We ran DFT (PBEsol) on Hf₃SnC (space group Pm3̄m) and found that its D(E) averaged from about 0.2 eV below to about 0.2 eV above E_F is 0.728 states/eV per atom, its Hill shear modulus is 27.41 GPa, its Young's modulus E in the Hill approximation is 77.60 GPa, its elastic modulus C11 is 200.9 GPa, its elastic modulus C12 is 128.6 GPa and its elastic modulus C44 is 22.75 GPa. We ran DFT (r2SCAN) on NbSi₄C₅ (space group I4̄) and found that its D(E) averaged from about 0.2 eV below to about 0.2 eV above E_F is 0.350 states/eV per atom. We ran DFT (PBEsol) on CoNi₂In₂ (space group P3m1) and found that its D(E) averaged from about 0.2 eV below to about 0.2 eV above E_F is 1.036 states/eV per atom, its spin polarisation near the Fermi level is -30.59 % and its largest atomic spin magnetic moment is 0.888 μB. When Nb₂Se (space group P4/nmm) is calculated with rev-vdW-DF2, the D(E) averaged from about 0.2 eV below to about 0.2 eV above E_F is 0.627 states/eV per atom, the Hill shear modulus is 43.96 GPa, the Young's modulus E in the Hill approximation is 111.4 GPa, the elastic modulus C11 is 232.5 GPa, the elastic modulus C12 is 100.3 GPa and the elastic modulus C13 is 30.20 GPa. We ran DFT (r2SCAN) on Cu₂SnGeP₄ (space group I4̄) and found that its D(E) averaged from about 0.2 eV below to about 0.2 eV above E_F is 0.484 states/eV per atom. When ordered Ta₂Ge₀.₅Si₀.₅ (space group I422) is calculated with DFT (LDA), the D(E) averaged from about 0.2 eV below to about 0.2 eV above E_F is 0.573 states/eV per atom. When Nb2W5 (space group R-3m) is calculated with DFT (LDA), the D(E) averaged from about 0.2 eV below to about 0.2 eV above E_F is 0.395 states/eV per atom. We ran PBEsol+SOC on Ba2SrRuO6 (space group I4/m) (remark: not the ground state) and found that its D(E) averaged from about 0.2 eV below to about 0.2 eV above E_F is 0.534 states/eV per atom, its largest atomic spin magnetic moment is 1.222 μB and its maximum absolute local orbital moment is 0.066 μB. We ran LDA (VWN) on BaRuTe (space group P6̄m2) and found that its D(E) averaged from about 0.2 eV below to about 0.2 eV above E_F is 1.170 states/eV per atom, its unscreened plasma energy averaged over polarisation directions is 4.261 eV, its Drude ħω_p (ab-plane component) is 5.182 eV, its c-axis Drude plasma frequency is 0.866 eV, its (ρλ)_avg over directions is 12.24 10⁻¹⁶ Ω m² and its resistivity–mean free path product in the basal plane is 8.294 10⁻¹⁶ Ω m². When CaScSe₂ (space group P4/mmm) (on the lattice of CaYSe2) is calculated with DFT (r2SCAN), the D(E) averaged from about 0.2 eV below to about 0.2 eV above E_F is 0.491 states/eV per atom, the Fermi velocity averaged over the Fermi surface is 4.890 10⁵ m/s, the unscreened plasma energy averaged over polarisation directions is 3.737 eV, the Drude ħω_p (ab-plane component) is 3.791 eV, the c-axis Drude plasma frequency is 3.628 eV and the (ρλ)_avg over directions is 18.74 10⁻¹⁶ Ω m². When Hf2Zr3Rh (space group R-3m) (on the lattice of Hf2Ti3Rh) is calculated with OFR2, the D(E) averaged from about 0.2 eV below to about 0.2 eV above E_F is 0.934 states/eV per atom. When Ti₄Ga₃Hg (space group I4/mmm) (on the lattice of Ti4Cu3Hg) is calculated with BEEF-vdW, the D(E) averaged from about 0.2 eV below to about 0.2 eV above E_F is 0.771 states/eV per atom. When BaPdTe (space group P6̄m2) is calculated with AM05+SOC, the D(E) averaged from about 0.2 eV below to about 0.2 eV above E_F is 0.151 states/eV per atom and the Fermi velocity averaged over the Fermi surface is 2.428 10⁵ m/s. When TaIrCu₄ (space group F4̄3m) is calculated with DFT (PBEsol), the D(E) averaged from about 0.2 eV below to about 0.2 eV above E_F is 0.247 states/eV per atom, the Hill shear modulus is 101.4 GPa, the Young's modulus E in the Hill approximation is 266.3 GPa, the elastic modulus C11 is 390.1 GPa, the elastic modulus C12 is 161.8 GPa and the elastic modulus C44 is 93.65 GPa. We ran DFT (PBEsol) on EuZnSi (space group P6₃/mmc) and found that its D(E) averaged from about 0.2 eV below to about 0.2 eV above E_F is 1.604 states/eV per atom, its spin polarisation near the Fermi level is 92.76 % and its largest atomic spin magnetic moment is 6.765 μB. We ran r²SCAN+SOC on Ag₃BiTe₄ (space group I4/mmm) (on the lattice of In3BiTe4) (remark: doubtful) and found that its D(E) averaged from about 0.2 eV below to about 0.2 eV above E_F is 0.684 states/eV per atom. When MgSn2 (space group R32) is calculated with DFT (LDA) (remark: doubtful), the D(E) averaged from about 0.2 eV below to about 0.2 eV above E_F is 0.461 states/eV per atom. When CGe₂Si₂ (space group R3m) is calculated with hybrid DFT (HSE06), the D(E) averaged from about 0.2 eV below to about 0.2 eV above E_F is 0.079 states/eV per atom. When HfNi4Cu (space group F-43m) is calculated with hybrid DFT (HSE06), the D(E) averaged from about 0.2 eV below to about 0.2 eV above E_F is 0.382 states/eV per atom. When Pt4SiP (space group R-3m) is calculated with TM, the D(E) averaged from about 0.2 eV below to about 0.2 eV above E_F is 0.785 states/eV per atom. We ran MS1 on Cu₄S₃O (space group I4̄2m) (at 7.5 GPa) and found that its D(E) averaged from about 0.2 eV below to about 0.2 eV above E_F is 0.411 states/eV per atom. When MgTiCuPt (space group I4̄m2) (on the lattice of MgTiIrPt) is calculated with AM05, the D(E) averaged from about 0.2 eV below to about 0.2 eV above E_F is 0.761 states/eV per atom and the Fermi velocity averaged over the Fermi surface is 2.854 10⁵ m/s. When AlB2-type TaB₂ (space group P6/mmm) (+1.2% biaxial strain in the (10-10) plane) is calculated with hybrid DFT (HSE06), the D(E) averaged from about 0.2 eV below to about 0.2 eV above E_F is 0.290 states/eV per atom, the Fermi velocity averaged over the Fermi surface is 10.10 10⁵ m/s, the energy relative to the unstrained structure is 5.527 meV per atom and the avg. in-plane stress (+ = tension) is 7.989 GPa. We ran HSE12s on Ag₂NiAl₃ (space group P4/mmm) and found that its D(E) averaged from about 0.2 eV below to about 0.2 eV above E_F is 0.246 states/eV per atom, its Hill shear modulus is 40.18 GPa, its Young's modulus E in the Hill approximation is 106.7 GPa, its elastic modulus C11 is 182.9 GPa, its elastic modulus C12 is 71.19 GPa and its elastic modulus C13 is 82.35 GPa.